{"compound": "amorphous In-Ga-Zn oxide (In:Ga:Zn = 3:1:1)", "system": "Zn atom (neighbours O at 1.92, 1.93 and 1.98 Å; H at 1.75 Å; nearest metal Ga at 2.96 Å; 1.75 Å from the defect) at an O vacancy holding two H (charge 0; as two H on metals; the missing O was bonded to 4 In; nearest metals In at 2.1 Å, In at 2.2 Å, In at 2.4 Å, In at 2.6 Å and In at 3.8 Å)", "method": "r2SCAN", "remark": "not checked against measurements; a learned potential made the glass; the structure isn't a minimum in HSE06; with the core hole its sign may differ", "initial-state Zn 1s core-level binding energy shift relative to the Zn average in the defect-free film [eV]": 0.40, "Zn 1s binding energy shift in the initial-state approximation, relative to the same atom without the defect [eV]": 0.34}
{"compound": "β-Si3N4(0001) with 6.0 × 10¹⁴ Cl/cm² and 6.0 × 10¹⁴ NH/cm²", "system": "etch step (*N)SiCl3 + HCl(g) → *NH + SiCl4(g) (HCl breaking the last Si-N back bond; once the site has reacted with 2 HCl), in-plane cell area of 1.50 nm²", "method": "transition-state theory on r²SCAN+rVV10", "remark": "this method missed its lab check on barriers; includes the strain of a crowded layer", "log10(r/s⁻¹) for barrier crossing per vacant site from the gas at 1 Torr and 25 °C": -16.6, "log10(r/s⁻¹) for barrier crossing per vacant site from the gas at 1 Torr and 250 °C": -8.5, "log10(r/s⁻¹) for barrier crossing per vacant site from the gas at 1 Torr and 600 °C": -4.1, "decadic logarithm of the barrier-crossing rate constant in s⁻¹ from the adsorbed state at 25 °C": -10.2, "decadic logarithm of the barrier-crossing rate constant in s⁻¹ from the adsorbed state at 250 °C": -1.3}